DFT results

an O vacancy in amorphous InGaZnO4 of low density (5.53 g/cm³) (mean over samples, Fermi level at the conduction band minimum, against ½O2) was studied in DD-PBE0 (remark: a learned potential made the glass; not checked against measurements), where its combined formation (lowest) and long-range migration energy, E_f + E_b, in the +2 charge state equals 4.93 eV.